monoclinic Ta$_2$PdSe$_6$ (space group C2/m), Se-site As (site 3 of 3), 1 out of 30 by r²SCAN+D3(BJ)-ATM => density of states within about 0.4 eV of the Fermi level 0.195 states/eV per atom
1T-TaS$_2$, Ta-site Pt, 1 out of 9 by vdW-DF3-opt2 => density of states within about 0.4 eV of the Fermi level 0.461 states/eV per atom
cubic Sc$_2$AgGa (space group Fm-3m), neutral Sc on the Ga site, 32-site supercell by DFT-PBEsol => density of states within about 0.4 eV of the Fermi level 1.088 states/eV per atom
A15 Ta3Au (space group Pm-3n), Nb substituting for Au, 6.25% Nb by BEEF-vdW => density of states within about 0.4 eV of the Fermi level 1.070 states/eV per atom
monoclinic Ni$_2$Au$_2$In (space group C2/c) by DFT-PBEsol => density of states within about 0.4 eV of the Fermi level 0.670 states/eV per atom
ScTiCu4InGa (space group P4/mmm) by DFT-PBEsol => density of states within about 0.4 eV of the Fermi level 0.649 states/eV per atom, energy of mixing from ScTiCu4In2 and ScTiCu4Ga2 in the P4/mmm structure 20.23 meV/atom
hexagonal Zr$_4$C$_2$PSe (space group P-6m2) by DFT-HSE06 => density of states within about 0.4 eV of the Fermi level 0.284 states/eV per atom
monoclinic La$_2$CuPd$_5$Al (space group Cm) by DFT-r2SCAN => density of states within about 0.4 eV of the Fermi level 0.436 states/eV per atom
A15 Cr$_3$Rh by AM05 => density of states within about 0.4 eV of the Fermi level 1.421 states/eV per atom
L10 CoPt (space group P4/mmm), Mn substituting for Co, 25% Mn by WC => density of states within about 0.4 eV of the Fermi level 1.098 states/eV per atom, spin polarisation near the Fermi level -36.89 %, net spin moment of the cell 10.38 μB, largest spin moment on one atom 3.345 μB
Ta3WTi2C6 (space group P-1), neutral W-on-Ti antisite, 24-atom cell by N12 => density of states within about 0.4 eV of the Fermi level 0.322 states/eV per atom
tetragonal HfPd$_6$Ag (space group P4/mmm), Pd-site Au (next to 4 Ag and 8 Pd), 1 out of 24 by r²SCAN+SOC => density of states within about 0.4 eV of the Fermi level 0.689 states/eV per atom
Y3Sc3AsS5 (space group Cm) by r²SCAN+SOC => density of states within about 0.4 eV of the Fermi level 0.460 states/eV per atom, energy of mixing from Sc6AsS5 and Y6AsS5 in the C2/m structure 22.01 meV/atom
monoclinic ordered Hf$_{0.5}$Zr$_{0.5}$CoZn (space group Pm) by MS-PBEl => density of states within about 0.4 eV of the Fermi level 0.579 states/eV per atom
tetragonal RhPtCu$_2$ (space group P4/mmm) by DFT-PBEsol => density of states within about 0.4 eV of the Fermi level 1.356 states/eV per atom
AuCu4Mg4 (space group I4/mmm) by DFT-PBEsol => density of states within about 0.4 eV of the Fermi level 0.306 states/eV per atom
cubic ZrIr$_7$ (space group Fm-3m), neutral interstitial H, 32-site supercell by vdW-DF-cx => density of states within about 0.4 eV of the Fermi level 0.723 states/eV per atom
HfTiN2Se (space group C2/m) by DFT-r2SCAN => density of states within about 0.4 eV of the Fermi level 0.076 states/eV per atom, energy of mixing from Ti2N2Se and Hf2N2Se in the P-3m1 structure 19.36 meV/atom
cubic RuAl$_{12}$ (space group Im-3), neutral vacant Al site, 26-site supercell by HISS => density of states within about 0.4 eV of the Fermi level 0.230 states/eV per atom
orthorhombic NbMoB$_2$ (space group Amm2) by DFT-PBEsol => density of states within about 0.4 eV of the Fermi level 0.374 states/eV per atom
orthorhombic ordered TiFe$_2$Al$_{0.5}$Ga$_{0.5}$ (space group Pmma), Ti-site Hf (14-fold site), 12.5% Hf doping by optB86b-vdW => density of states within about 0.4 eV of the Fermi level 1.002 states/eV per atom, spin polarisation near the Fermi level -34.44 %, net spin moment of the cell 5.298 μB, largest spin moment on one atom 0.868 μB
monoclinic Ga$_4$Al$_2$PSb$_5$ (space group Cm) by DFT-PBEsol => density of states within about 0.4 eV of the Fermi level 0.062 states/eV per atom
monoclinic Ta$_3$RhCo$_8$ (space group P2/m), Ta-site Ti (next to 10 Co and 2 Rh), 1 out of 6 by DFT-HSE06 => density of states within about 0.4 eV of the Fermi level 0.321 states/eV per atom
rhombohedral Ni$_3$CuS$_8$ (space group R-3) by DFT-HSE06 => density of states within about 0.4 eV of the Fermi level 0.447 states/eV per atom
rhombohedral Zr$_3$Ti$_4$N$_7$ (space group R-3m) by optB88-vdW => density of states within about 0.4 eV of the Fermi level 0.395 states/eV per atom
tetragonal V$_2$Pt$_9$Zn (space group P4/mmm) by DFT-r2SCAN => density of states within about 0.4 eV of the Fermi level 0.769 states/eV per atom, spin polarisation near the Fermi level 37.91 %, largest spin moment on one atom 1.321 μB
tetragonal Mg$_2$Ir$_5$GaB$_2$ (space group P4/mbm), Ga-site Zn, 1 out of 4 by DFT-PBEsol => density of states within about 0.4 eV of the Fermi level 0.328 states/eV per atom
Rh2Sb (space group Pnma), neutral Rh vacancy (site 2 of 2), 24-atom cell by DFT-PBEsol => density of states within about 0.4 eV of the Fermi level 0.632 states/eV per atom
V$_2$AlC MAX phase (space group P6$_3$/mmc), C-site Ge, 1 out of 8 by DFT-r2SCAN => density of states within about 0.4 eV of the Fermi level 0.598 states/eV per atom
Cu3Au-type Pt$_3$Sn, Sn-site Ni, 1 out of 8 by DFT-HSE06 => density of states within about 0.4 eV of the Fermi level 0.391 states/eV per atom, spin polarisation near the Fermi level -35.81 %, largest spin moment on one atom 1.493 μB
Heusler FeCo$_2$Ge, Co-site Cd, 1 out of 16 by DFT-PBEsol => density of states within about 0.4 eV of the Fermi level 1.039 states/eV per atom, spin polarisation near the Fermi level -63.86 %, net spin moment of the cell 41.93 μB, largest spin moment on one atom 2.816 μB
tetragonal Ti$_4$In$_2$C (space group I4$_1$/amd) by DFT-r2SCAN => density of states within about 0.4 eV of the Fermi level 0.728 states/eV per atom